Computed values

Compound	Case	Method	Adsorption energy of whole H2S by a learned potential, which relaxed the structures [eV]
ε1-copper germanide	(001) facet	PET-MAD	-0.52
chalcopyrite copper gallium telluride	(110) facet	PET-MAD	-0.70